At the GAM level, orthorhombic AlIn4P4Sb (Imm2) (remark: doubtful: the gap is so narrow that the bands may be inverted) shows an electron effective mass m* of 0.06 m_0.

According to MACE-MPA-0 (machine-learned potential), CrB-type CoY (Cmcm) has a volume per atom of 20.3 Å^3/atom.

At the mBJ level, rhombohedral GaInMgO6Si (R3) shows an electron effective mass m* of 0.39 m_0.

At the r²SCAN+D3(BJ) level, WMoSSe2Te (P3m1) (-1% biaxial strain in the (0001) plane) shows an energy relative to the unstrained structure of 3.207 meV atom⁻¹ and a mean in-plane normal stress in the tension-positive convention of -2.389 GPa.

At the PBEsol level, CrN (I4/mmm) shows a unit-cell parameter a of 2.888 Å, a unit-cell parameter c of 4.064 Å, a volumetric mass density of 6.470 g/cc and a ⟨dNN⟩ of 2.032 Å. In experiments on CrN (B1, Fm-3m), the density is 6.1 g/cm³ (X-ray density).

At the SCAN level, tetragonal AgPt4Sb3Sr2 (P-4m2) shows a calculated VBM–CBM gap of 0.00 eV.

At the r2SCAN level, HfTi2VO8 (C222) (+0.8% biaxial strain in the (100) plane) shows a highest spin magnetic moment among all atomic sites of 0.940 μ_B, an energy relative to the unstrained structure of 0.893 meV atom⁻¹ and a mean in-plane normal stress in the tension-positive convention of 1.695 GPa.

According to r²SCAN+D3(BJ), hexagonal S2Te (P63/mmc) has a volume per atom of 24.5 Å^3/atom.

According to PET-OMAD-S (machine-learned potential), tetragonal Hg2InY2 (P4/mbm) has an elastic stiffness constant C44 of 48.31 GPa, a Poisson's ratio (Voigt–Reuss–Hill average) of 0.315, a speed of sound (longitudinal, polycrystalline) of 3.351 km/s, a polycrystalline shear wave velocity of 1.740 km/s and a θD from elastic constants of 199.3 K.

According to r2SCAN, monoclinic Au2CuSn4 (C2/m) has a volume per atom of 22.5 Å^3/atom.

At the rev-vdW-DF2 level, tetragonal Al4Pd5Y (P4/mmm) (in the unit cell of ScPd5Al4) (remark: doubtful) shows a DOS within ~0.2 eV of EF of 0.374 states/eV per atom.

According to LDA, AuCl3 (P21/c) (+3% biaxial strain in the (001) plane, other dimensions held) (remark: doubtful) has a harmonic average of the effective mass of holes over crystal directions of 2.364 m_0.